First-principles data

5-layer stack of BN in Ab Ca Ab Ba Ab stacking, stacking listed bottom to top, anions in uppercase / rev-vdW-DF2 (remark: not checked against measurements) / VBM relative to the vacuum level above: -5.947 eV / vacuum-aligned CBM (top-side vacuum reference): -1.798 eV
polar AbA BcB configuration of parallel bilayer MoSe2, biaxial strain of +1%, stacking sequence read from the bottom up, capital letters denote anions / rev-vdW-DF2 (remark: not checked against measurements) / VBM relative to the vacuum level above: -5.314 eV / vacuum-aligned CBM (top-side vacuum reference): -4.213 eV
bilayer α-In2Se3 with AbBcA BaCcB stacking (tetrahedral sides facing away from each other), biaxial strain of -1%, stacking sequence read from the bottom up, capital letters denote anions / optB86b-vdW (remark: not checked against measurements; a layer's own planes slip at some shifts, so it may keep its form only by symmetry) / VBM relative to the vacuum level above: -5.123 eV / vacuum-aligned CBM (top-side vacuum reference): -4.575 eV
a parallel bilayer of SnS2 in AbC BcA stacking, sites lettered from the bottom, anions in capitals / DFT (LDA) (remark: not checked against measurements) / VBM relative to the vacuum level above: -6.837 eV / vacuum-aligned CBM (top-side vacuum reference): -5.660 eV
CuInP2S6-structured CuInP2S6 in the monolayer limit, ε_biaxial = -4%, optimized from a polar input structure, P along +z / HSE06 on r2SCAN+rVV10 geometries (remark: not checked against measurements) / E_VBM(Γ) − E_vac (top side): -6.211 eV / vacuum-aligned CBM at the Gamma point (top-side vacuum reference): -3.179 eV
3-layer MoS2 nanosheet with mirror-symmetric AbA–BcB–AbA stacking, stacking listed bottom to top, anions in uppercase / rev-vdW-DF2 with spin-orbit coupling (remark: not checked against measurements) / E_VBM(Γ) − E_vac (top side): -5.545 eV / layer-projected weight of the valence band maximum (VBM) on layer 1 from the bottom: 20 % / layer-projected weight of the valence band maximum (VBM) on layer 2 from the bottom: 61 % / layer-projected weight of the valence band maximum (VBM) on layer 3 from the bottom: 20 % / E_CBM(0.53 Γ→K) − E_vac (top side): -4.505 eV / projected weight of the lowest-energy conduction band state on layer 1 from the bottom: 31 %
a bilayer of H-WSTe (Te-W-S from the bottom) on MoSe2 in AbA BcB stacking, sites lettered from the bottom, anions in capitals, strained to a common lattice / r2SCAN+rVV10 (remark: not checked against measurements) / E_VBM(Γ) − E_vac (top side): -5.952 eV / layer-projected weight of the valence band maximum (VBM) on layer 1 from the bottom: 2 % / layer-projected weight of the valence band maximum (VBM) on layer 2 from the bottom: 98 % / K-point conduction-band minimum (CBM) measured from the upper-surface vacuum level: -5.466 eV / projected weight of the lowest-energy conduction band state on layer 1 from the bottom: 100 % / projected weight of the lowest-energy conduction band state on layer 2 from the bottom: 0.00 %
4-layer WSe2 slab with an AbA-CaC-AcA-CbC stacking sequence, stacking listed bottom to top, anions in uppercase / rev-vdW-DF2 with spin-orbit coupling (remark: not checked against measurements) / Ev(K) vs. top-surface vacuum level: -5.085 eV / layer-projected weight of the valence band maximum (VBM) on layer 1 from the bottom: 49 % / layer-projected weight of the valence band maximum (VBM) on layer 2 from the bottom: 1 % / layer-projected weight of the valence band maximum (VBM) on layer 3 from the bottom: 1 % / layer-projected weight of the valence band maximum (VBM) on layer 4 from the bottom: 49 % / E_CBM(0.56 Γ→K) − E_vac (top side): -4.104 eV
a bilayer of WSSe (Se-W-S from the bottom) on MoSSe (S-Mo-Se from the bottom) in AbA BaB stacking, sites lettered from the bottom, anions in capitals, strained to a common lattice / rev-vdW-DF2 with spin-orbit coupling (remark: not checked against measurements) / Ev(K) vs. top-surface vacuum level: -5.798 eV / layer-projected weight of the valence band maximum (VBM) on layer 1 from the bottom: 3 % / layer-projected weight of the valence band maximum (VBM) on layer 2 from the bottom: 97 % / E_CBM(0.55 Γ→K) − E_vac (top side): -4.687 eV / projected weight of the lowest-energy conduction band state on layer 1 from the bottom: 62 % / projected weight of the lowest-energy conduction band state on layer 2 from the bottom: 38 %
single-layer GeSe with the SnS-type structure, initially polar structure relaxed at +4% zigzag strain and fixed armchair cell length / HSE06 on r2SCAN+rVV10 geometries (remark: not checked against measurements) / valence band maximum relative to the vacuum above (at 0.75 of the way from Γ to X): -5.347 eV / conduction band minimum relative to the vacuum above (at 0.78 of the way from Γ to X): -3.264 eV
AbA-CaC stacking configuration of an R-type MoSe2-on-WSe2 bilayer, bottom-up stacking notation, uppercase anions, strained into a commensurate 1×1 cell / rev-vdW-DF2 with spin-orbit coupling (remark: not checked against measurements) / Ev(K) vs. top-surface vacuum level: -5.071 eV / layer-projected weight of the valence band maximum (VBM) on layer 1 from the bottom: 99 % / layer-projected weight of the valence band maximum (VBM) on layer 2 from the bottom: 1 % / E_CBM(0.56 Γ→K) − E_vac (top side): -4.095 eV / projected weight of the lowest-energy conduction band state on layer 1 from the bottom: 28 % / projected weight of the lowest-energy conduction band state on layer 2 from the bottom: 72 %
5-layer stack of InSe in AbbA CaaC AbbA CaaC AbbA stacking, stacking listed bottom to top, anions in uppercase / DFT (LDA) (remark: not checked against measurements) / VBM relative to the vacuum level above: -5.498 eV / vacuum-aligned CBM (top-side vacuum reference): -4.903 eV